{"formula": "PtPdRh6", "sg": "No. 12", "xc": "r²SCAN", "EFG Vzz (Pt) [×10²¹ V/m²]": -2.30, "electric field gradient asymmetry η at the platinum nucleus": 0.36}
{"formula": "HfAuN", "sg": "No. 166", "xc": "r²SCAN", "EFG Vzz (Au) [×10²¹ V/m²]": -10.4, "electric field gradient asymmetry η at the gold nucleus": 0.00, "unsigned quadrupole coupling constant (QCC) of Au [MHz]": 138, "highest nuclear quadrupole resonance frequency of gold [MHz]": 69.0, "EFG Vzz (Hf) [×10²¹ V/m²]": 18.1}
{"formula": "Pt2Rh2La5", "sg": "No. 64", "xc": "r²SCAN", "EFG Vzz (Pt) [×10²¹ V/m²]": -6.08, "electric field gradient asymmetry η at the platinum nucleus": 0.19}
{"formula": "Sn2ZnAuBa2", "sg": "No. 187", "xc": "r²SCAN", "EFG Vzz (Au) [×10²¹ V/m²]": 28.5, "electric field gradient asymmetry η at the gold nucleus": 0.00}
{"formula": "SnAuPt6", "sg": "No. 123", "xc": "r²SCAN", "EFG Vzz (Au) [×10²¹ V/m²]": 1.17, "electric field gradient asymmetry η at the gold nucleus": 0.00, "unsigned quadrupole coupling constant (QCC) of Au [MHz]": 15.5, "highest nuclear quadrupole resonance frequency of gold [MHz]": 7.77}
{"formula": "CaIr4Ge2", "sg": "P42/mnm", "xc": "r²SCAN", "EFG Vzz (Ir) [×10²¹ V/m²]": -13.9, "electric field gradient asymmetry η at the iridium nucleus": 0.03}
{"formula": "Sn2Au2Pd", "sg": "No. 15", "xc": "r²SCAN", "EFG Vzz (Au) [×10²¹ V/m²]": 10.1, "electric field gradient asymmetry η at the gold nucleus": 0.36}
{"formula": "AuSr4Sb2", "sg": "No. 166", "xc": "r2SCAN+rVV10", "EFG Vzz (Au) [×10²¹ V/m²]": -2.66, "electric field gradient asymmetry η at the gold nucleus": 0.00, "unsigned quadrupole coupling constant (QCC) of Au [MHz]": 35.1, "highest nuclear quadrupole resonance frequency of gold [MHz]": 17.6}
{"formula": "W2Rh5Pt", "sg": "Amm2", "xc": "r²SCAN", "EFG Vzz (Pt) [×10²¹ V/m²]": -3.83, "electric field gradient asymmetry η at the platinum nucleus": 0.73}
{"formula": "AuCuNa4As2", "sg": "No. 12", "xc": "r²SCAN", "EFG Vzz (Au) [×10²¹ V/m²]": -48.1, "electric field gradient asymmetry η at the gold nucleus": 0.39, "unsigned quadrupole coupling constant (QCC) of Au [MHz]": 636, "highest nuclear quadrupole resonance frequency of gold [MHz]": 326}
{"formula": "GaIrHfSc", "sg": "No. 99", "xc": "r²SCAN", "EFG Vzz (Hf) [×10²¹ V/m²]": 4.13}
{"formula": "AuTeCl7", "sg": "P-1", "xc": "r2SCAN+rVV10", "EFG Vzz (Au) [×10²¹ V/m²]": -5.24, "electric field gradient asymmetry η at the gold nucleus": 0.67, "unsigned quadrupole coupling constant (QCC) of Au [MHz]": 69.3, "highest nuclear quadrupole resonance frequency of gold [MHz]": 37.1}
{"formula": "Zn3Pt4Ni", "sg": "No. 139", "xc": "r²SCAN", "EFG Vzz (Pt) [×10²¹ V/m²]": 15.9, "electric field gradient asymmetry η at the platinum nucleus": 0.28}
{"formula": "AuGdRaSe3", "sg": "No. 63", "xc": "r2SCAN+rVV10", "EFG Vzz (Au) [×10²¹ V/m²]": -8.45, "electric field gradient asymmetry η at the gold nucleus": 0.71, "unsigned quadrupole coupling constant (QCC) of Au [MHz]": 112, "highest nuclear quadrupole resonance frequency of gold [MHz]": 60.4}
{"formula": "Sr3AuSn3", "sg": "C2/m", "xc": "r²SCAN", "EFG Vzz (Au) [×10²¹ V/m²]": 20.7, "electric field gradient asymmetry η at the gold nucleus": 0.19, "unsigned quadrupole coupling constant (QCC) of Au [MHz]": 274, "highest nuclear quadrupole resonance frequency of gold [MHz]": 138}
{"formula": "Pt4GdLi", "sg": "No. 216", "xc": "r²SCAN", "EFG Vzz (Pt) [×10²¹ V/m²]": -24.8, "electric field gradient asymmetry η at the platinum nucleus": 0.00}